First-principles data

Hf2Co (#164) by LDA => density of electronic states g(E) within roughly 0.2 eV on either side of the Fermi level 1.194 states/eV per atom
NiAgCu3 (#44) by HSE06 => density of electronic states g(E) within roughly 0.2 eV on either side of the Fermi level 0.275 states/eV per atom
W2IrCu (Cmmm) by HISS => density of electronic states g(E) within roughly 0.2 eV on either side of the Fermi level 0.415 states/eV per atom
PdNi2Sn4 (#166) by TASK => density of electronic states g(E) within roughly 0.2 eV on either side of the Fermi level 0.310 states/eV per atom
Zr2AlN3 (#71) by HSE06 => density of electronic states g(E) within roughly 0.2 eV on either side of the Fermi level 0.199 states/eV per atom
TaWS3Te (P3m1), +1% uniaxial strain along [1-100] by AM05 => density of electronic states g(E) within roughly 0.2 eV on either side of the Fermi level 0.437 states/eV per atom
SnGe9 (R3m) by LAK => density of electronic states g(E) within roughly 0.2 eV on either side of the Fermi level 0.014 states/eV per atom
CaCuNiP2 (I-4m2) by BLYP => density of electronic states g(E) within roughly 0.2 eV on either side of the Fermi level 0.301 states/eV per atom
ordered Mo0.5W0.5V2 (#216) by PBEsol => density of electronic states g(E) within roughly 0.2 eV on either side of the Fermi level 0.578 states/eV per atom, modulus of rigidity (Hill average) 90.62 GPa, Hill-averaged Young's modulus 241.5 GPa, elastic stiffness coefficient c11 368.2 GPa, elastic stiffness coefficient c12 175.8 GPa, elastic stiffness coefficient c44 87.06 GPa
HfIn3N4 (#221), +1.6% equibiaxial strain in (110) by r2SCAN => density of electronic states g(E) within roughly 0.2 eV on either side of the Fermi level 0.266 states/eV per atom, strain energy per atom 5.393 meV per atom, half-trace of the in-plane stress tensor (compression negative) 4.261 GPa
VAgGa2 (#123) by HSE06 => density of electronic states g(E) within roughly 0.2 eV on either side of the Fermi level 0.332 states/eV per atom
YFeSi (#129) by HSE06 => density of electronic states g(E) within roughly 0.2 eV on either side of the Fermi level 0.554 states/eV per atom